Calculations on LaMg$_{2}$Sb$_{2}$ (space group P$\bar{3}$m1, no. 164) with PBEsol + spin-orbit coupling yield a superconducting critical temperature T$_{c}$ at μ* = 0.10 of 0.15 K and a superconducting critical temperature T$_{c}$ at μ* = 0.16 of 0.00 K.
With GGA-PBEsol, we obtain for B$_{3}$Rh$_{7}$Zn$_{5}$ (space group Pmma, no. 51) a superconducting critical temperature T$_{c}$ at μ* = 0.10 of 0.00 K and a superconducting critical temperature T$_{c}$ at μ* = 0.16 of 0.00 K.
Calculations on AlPd$_{6}$Se$_{2}$ (space group I4mm, no. 107) with r²SCAN yield a superconducting critical temperature T$_{c}$ at μ* = 0.10 of 1.2 K and a superconducting critical temperature T$_{c}$ at μ* = 0.16 of 0.37 K.
With r²SCAN, we obtain for Th2Pd (space group I4/mcm) a superconducting critical temperature T$_{c}$ at μ* = 0.10 of 2.6 K and a superconducting critical temperature T$_{c}$ at μ* = 0.16 of 1.2 K.
Calculations on Al$_{4}$HfZr (space group F$\bar{4}$3m, no. 216) with PBEsol + spin-orbit coupling yield a superconducting critical temperature T$_{c}$ at μ* = 0.10 of 0.00 K and a superconducting critical temperature T$_{c}$ at μ* = 0.16 of 0.00 K.
Calculations on ZrAs2 (space group Pnma) with r²SCAN yield a superconducting critical temperature T$_{c}$ at μ* = 0.10 of 0.00 K and a superconducting critical temperature T$_{c}$ at μ* = 0.16 of 0.00 K.
With r²SCAN, we obtain for CaIn (space group I4/mmm, no. 139) a superconducting critical temperature T$_{c}$ at μ* = 0.10 of 0.11 K and a superconducting critical temperature T$_{c}$ at μ* = 0.16 of 0.00 K.
With r²SCAN, we obtain for AgMg$_{2}$Sr (space group Cmcm, no. 63) a superconducting critical temperature T$_{c}$ at μ* = 0.10 of 0.00 K and a superconducting critical temperature T$_{c}$ at μ* = 0.16 of 0.00 K.
Calculations on NbO (niobium monoxide) (space group Pm$\bar{3}$m, no. 221) with r²SCAN yield a superconducting critical temperature T$_{c}$ at μ* = 0.10 of 3.9 K and a superconducting critical temperature T$_{c}$ at μ* = 0.16 of 1.3 K.
Calculations on AgMg$_{2}$Pt (space group Fm$\bar{3}$m, no. 225) with r²SCAN yield a superconducting critical temperature T$_{c}$ at μ* = 0.10 of 0.00 K and a superconducting critical temperature T$_{c}$ at μ* = 0.16 of 0.00 K.
With r²SCAN, we obtain for LaMg$_{6}$Zn$_{6}$ (space group Immm, no. 71) a superconducting critical temperature T$_{c}$ at μ* = 0.10 of 0.00 K and a superconducting critical temperature T$_{c}$ at μ* = 0.16 of 0.00 K.
Calculations on Ti2VSi6 (space group C222) with r²SCAN yield a superconducting critical temperature T$_{c}$ at μ* = 0.10 of 0.00 K and a superconducting critical temperature T$_{c}$ at μ* = 0.16 of 0.00 K.
Calculations on C$_{4}$Ta$_{3}$Ti (space group Pm$\bar{3}$m, no. 221) with PBEsol + spin-orbit coupling yield a superconducting critical temperature T$_{c}$ at μ* = 0.10 of 7.4 K and a superconducting critical temperature T$_{c}$ at μ* = 0.16 of 3.3 K.
Calculations on Y3HfN4 (space group Cmmm) with PBEsol + spin-orbit coupling yield a superconducting critical temperature T$_{c}$ at μ* = 0.10 of 0.28 K and a superconducting critical temperature T$_{c}$ at μ* = 0.16 of 0.00 K.
With r²SCAN, we obtain for Ge$_{2}$Ir$_{2}$Sr (space group I4/mmm, no. 139) a superconducting critical temperature T$_{c}$ at μ* = 0.10 of 0.00 K and a superconducting critical temperature T$_{c}$ at μ* = 0.16 of 0.00 K.
With PBEsol + spin-orbit coupling, we obtain for CuLa$_{3}$Mg$_{3}$Pt$_{2}$ (space group P$\bar{6}$2m, no. 189) a superconducting critical temperature T$_{c}$ at μ* = 0.10 of 1.2 K and a superconducting critical temperature T$_{c}$ at μ* = 0.16 of 0.33 K.
With r²SCAN, we obtain for BPt$_{2}$Y (space group P6$_{2}$22, no. 180) a superconducting critical temperature T$_{c}$ at μ* = 0.10 of 0.00 K and a superconducting critical temperature T$_{c}$ at μ* = 0.16 of 0.00 K.
With PBEsol + spin-orbit coupling, we obtain for AlCTa$_{2}$ MAX phase a superconducting critical temperature T$_{c}$ at μ* = 0.10 of 0.25 K and a superconducting critical temperature T$_{c}$ at μ* = 0.16 of 0.00 K.
Calculations on AuNi$_{2}$Sn$_{4}$ (space group R$\bar{3}$m, no. 166) with PBEsol + spin-orbit coupling yield a superconducting critical temperature T$_{c}$ at μ* = 0.10 of 0.00 K and a superconducting critical temperature T$_{c}$ at μ* = 0.16 of 0.00 K.
Calculations on MgPd$_{2}$ (space group Pnma, no. 62) with r²SCAN yield a superconducting critical temperature T$_{c}$ at μ* = 0.10 of 0.00 K and a superconducting critical temperature T$_{c}$ at μ* = 0.16 of 0.00 K.
Calculations on Ca$_{2}$PdZn$_{2}$ (space group Immm, no. 71) with r²SCAN yield a superconducting critical temperature T$_{c}$ at μ* = 0.10 of 0.64 K and a superconducting critical temperature T$_{c}$ at μ* = 0.16 of 0.11 K.
With r²SCAN, we obtain for tetragonal WSi2 (space group I4/mmm) a superconducting critical temperature T$_{c}$ at μ* = 0.10 of 0.00 K and a superconducting critical temperature T$_{c}$ at μ* = 0.16 of 0.00 K.
With PBEsol + spin-orbit coupling, we obtain for Ag$_{2}$Au$_{3}$ (space group I4/mmm, no. 139) a superconducting critical temperature T$_{c}$ at μ* = 0.10 of 0.00 K and a superconducting critical temperature T$_{c}$ at μ* = 0.16 of 0.00 K.
Calculations on L10 GaTi (space group P4/mmm, no. 123) with r²SCAN yield a superconducting critical temperature T$_{c}$ at μ* = 0.10 of 0.30 K and a superconducting critical temperature T$_{c}$ at μ* = 0.16 of 0.00 K.